Compound & Space group & Theory & Result \\
\hline
CuSi$_{3}$Y$_{2}$ & Fmmm, #69 & r²SCAN & unscreened free-carrier plasma energy ħω_p 3.14 eV; unscreened plasma energy (minimum over polarisation directions) 3.02 eV; energy of the lowest-lying plasmon 15.65 eV; solar absorptance at zero transmittance 49 %; daylight transmittance of a 10 nm film 21 %; hyperbolic window width 0.00 eV \\
Ag$_{5}$Sr$_{6}$Zn & Cmmm, #65 & r²SCAN & unscreened free-carrier plasma energy ħω_p 4.72 eV; unscreened plasma energy (minimum over polarisation directions) 4.62 eV; energy of the lowest-lying plasmon 4.29 eV; width of the transparency window above the plasmon 0.00 eV; −ε$_{1}$/ε$_{2}$ at 633 nm 0.18; solar absorptance at zero transmittance 38 % \\